Calculated properties

GGA-PBEsol run on AgAlCo (I4mm, No. 107), biaxial ε∥ = +4.5%, (001) plane finished: a-axis lattice constant = 3.014 Å, unit-cell edge length c = 9.118 Å, volumetric mass density = 7.771 g/cm³, average distance from each atom to its closest neighbor = 2.521 Å, minimum first-shell coordination distance d_min of Co = 2.418 Å, d_max from Co to its first coordination shell = 2.418 Å
MACE-MPA-0 (machine-learned potential) run on Pb6HgZnSe8 (P2/m) finished: ΔEf = -0.49 eV per atom
GGA-PBE run on HfSi4Ti2W (Pm, No. 6), biaxial ε∥ = +3%, (010) plane finished: mean atomic volume = 15.7 Å3/atom
rev-vdW-DF2 run on In8S3Se3Te2 (Cm, No. 8) finished: ΔEf = -0.46 eV per atom
PET-OMat-S (machine-learned potential) run on CoCuTa2 (P4/mmm, No. 123) finished: single-crystal elastic constant C44 = 90.87 GPa, Poisson's ratio (Voigt–Reuss–Hill average) = 0.401, longitudinal sound velocity vl (polycrystalline) = 4.201 km/s, vt (polycrystal) = 1.709 km/s, elastic Debye temperature θD = 235.5 K
revPBE run on Co2Fe3 (I4/mmm, No. 139), biaxial ε∥ = +2.25%, (001) plane finished: mean density of states in a window of roughly ±0.2 eV centred on EF = 0.626 states/eV per atom, spin polarisation near the Fermi level = -54.30 %, largest local magnetic moment (spin contribution) = 2.792 μ_B
rev-vdW-DF2 run on Li2IrCd (F-43m) finished: calculated band gap = 0.00 eV
PET-OMat-S (machine-learned potential) run on V2S5 (divanadium pentasulfide) (I4/mmm, No. 139), under 1.5 GPa pressure finished: mean atomic volume = 28.7 Å3/atom
GGA-PBE run on AlGa2N4Sc (Pm, No. 6), -2% [010] uniaxial strain (remark: doubtful) finished: mh* (harmonic average over directions) = 0.589 m_0
PET-OMat-S (machine-learned potential) run on AgAuCl6Cs2 (Fm-3m, No. 225) finished: ΔEf = -1.21 eV per atom
vdW-DF-cx run on In2Ga3Sb2As3 (Imm2) (remark: doubtful: it includes the strain energy of another functional's geometry) finished: ΔEf = -0.16 eV per atom
MACE-MPA-0 (machine-learned potential) run on Ag9AuIn2 (P4/mmm, No. 123), biaxial ε∥ = -1.2%, (100) plane finished: mean atomic volume = 18.5 Å3/atom
optB88-vdW run on CrSBr (chromium sulfur bromide) (Pmmn, No. 59), ferromagnetically ordered finished: mean atomic volume = 21.9 Å3/atom
GGA-PBEsol run on cubic CsSnI3 (Pm-3m), -2.4% biaxial strain in the (111) plane finished: average in-plane normal stress (+ tensile, − compressive) = -0.469 GPa
HSE06 run on ScSbSeTe2, sheet finished: calculated band gap = 1.28 eV
LDA run on BrCs2I (Fm-3m, No. 225), biaxial ε∥ = +1.6%, (001) plane finished: min. optical phonon freq. at Γ (imag. as negative) = 56.25 cm-1, average high-frequency dielectric constant = 3.487
r2SCAN+rVV10 run on IrNiSi2 (Pmn21) (remark: doubtful: it includes the strain energy of another functional's geometry) finished: ΔEf = -0.65 eV per atom
rev-vdW-DF2+U run on Hf3O8Ti (Cmmm, No. 65) (remark: doubtful: it includes the strain energy of another functional's geometry) finished: energy per atom referenced to the Immm atomic arrangement = -0.465 meV per atom
SCAN run on GeNi2SiTi2 (P21/m, No. 11), +1% biaxial (010) strain at constant perpendicular cell length finished: calculated band gap = 0.00 eV
r²SCAN run on NiAs-type molybdenum mononitride (P63/mmc, No. 194), -2.4% [0001] uniaxial strain finished: mean density of states in a window of roughly ±0.2 eV centred on EF = 0.436 states/eV per atom, ⟨vF⟩ = 7.166 10⁵ m/s
PET-OMat-S (machine-learned potential) run on HfZr3O8 (Pmm2), +2% biaxial strain in the (100) plane, other dimensions held finished: E_strain = 9.503 meV per atom, average in-plane normal stress (+ tensile, − compressive) = 6.181 GPa
WC run on AsNbO6Pb2 (Pmm2, No. 25) (remark: doubtful: it includes the strain energy of another functional's geometry) finished: ΔEf = -1.76 eV per atom
GGA-PBE run on CHf4NS2 (P-3m1, No. 164) finished: mean atomic volume = 14.7 Å3/atom
GGA-PBEsol run on SrTe2 (I4/mcm, No. 140) finished: Hill shear modulus = 21.17 GPa, E_Hill = 53.30 GPa, single-crystal elastic constant C11 = 60.92 GPa, single-crystal elastic constant C12 = 40.29 GPa, single-crystal elastic constant C13 = 20.65 GPa, single-crystal elastic constant C33 = 53.03 GPa